Calculated properties

| Crystal | Functional | Remark | Result |
|---|---|---|---|
| SiAlON glass (31.9 at.% Si, 7.5 at.% Al, 31.5 at.% O and 29.1 at.% N) | r²SCAN with HSE06's shift | a learned potential made the glass | calculated Tauc gap 5.02 eV; refractive index at 633 nm 1.792 |
| amorphous Hf38Ba37Zr25 oxide | r²SCAN with HSE06's shift | a learned potential made the glass | calculated Tauc gap 5.28 eV; refractive index at 633 nm 1.963 |
| ZrHfYAlON glass (16.1 at.% Zr, 9 at.% Hf, 7.8 at.% Y, 6.3 at.% Al, 39.5 at.% O and 21.3 at.% N) | r²SCAN with HSE06's shift | a learned potential made the glass | calculated Tauc gap 3.37 eV; refractive index at 633 nm 2.350 |
| hafnium strontium oxide glass (Sr/(Hf+Sr) = 0.43) | r²SCAN with HSE06's shift | a learned potential made the glass | calculated Tauc gap 5.35 eV; refractive index at 633 nm 1.931 |
| Ge-Se-Te glass (37 at.% Se and 26 at.% Te, balance Ge) | r²SCAN with HSE06's shift | a learned potential made the glass; this method failed a lab check: Tauc gap, between like materials | calculated Tauc gap 0.785 eV |
| HfZrLaMgON glass (15.3 at.% Hf, 11.7 at.% Zr, 8.5 at.% La, 4.8 at.% Mg, 35.8 at.% O and 23.9 at.% N) | r²SCAN with HSE06's shift | a learned potential made the glass | calculated Tauc gap 3.28 eV; refractive index at 633 nm 2.374 |
| amorphous Al46Hf32Si22 oxide | r²SCAN with HSE06's shift | a learned potential made the glass | calculated Tauc gap 5.94 eV; refractive index at 633 nm 1.785 |
| Te-Ge-Sb glass (30 at.% Ge and 25 at.% Sb, balance Te) | r²SCAN with HSE06's shift | a learned potential made the glass; this method failed a lab check: Tauc gap, between like materials | calculated Tauc gap 0.472 eV |
| Se-Te-Si-Ge glass (24 at.% Te, 22 at.% Si and 10 at.% Ge, balance Se) | r²SCAN with HSE06's shift | a learned potential made the glass; this method failed a lab check: Tauc gap, between like materials | calculated Tauc gap 1.38 eV |
| Te-S-Ge-Ag glass (20 at.% S, 9 at.% Ge and 5 at.% Ag, balance Te) | r²SCAN with HSE06's shift | a learned potential made the glass; this method failed a lab check: Tauc gap, between like materials | calculated Tauc gap 0.536 eV |
| tantalum titanium zirconium hafnium oxide glass (Ti/(Ta+Ti+Zr+Hf) = 0.27, Zr/(Ta+Ti+Zr+Hf) = 0.21, Hf/(Ta+Ti+Zr+Hf) = 0.1) | r²SCAN with HSE06's shift | a learned potential made the glass | calculated Tauc gap 4.41 eV; refractive index at 633 nm 2.202 |
| Hf-Si-O glass (cation ratio Hf:Si = 77:23) | r²SCAN with HSE06's shift | a learned potential made the glass | calculated Tauc gap 5.69 eV; refractive index at 633 nm 1.951 |